| compound | symmetry | system | theory | vacuum work function [eV] |
|---|---|---|---|---|
| Ge1 Nb8(1 0 0) surface | No. 69 | 9.2 Å film | r²SCAN | 4.33 |
| F6 H1 Hg1 Li2(1 0 0) surface | No. 12 | 5.6 Å film | HSE06 | 8.33 |